DFT results

Calculations on the reaction C=C + NH3 → C(NH2)-CH of one molecule with one C=C bond in amorphous C96H54 (a-C:H, [H] = 36 at.%) (at one 1.34 Å bond picked as typical, with the attacked C bonded to 1 H and 2 C, and the double bond's other C to 3 C at angles of 117° and 126° to the bond, with the molecule beside it, before it reacts) with r²SCAN+rVV10 (remark: the glass is a bond-switching model) yield a Bader charge on C at the site of attack of -0.17 e, a net Bader charge of the other C atom of the double bond of 0.10 e, a Bader charge on the N atom of the molecule of -1.19 e and a transferred-H Bader charge of 0.41 e.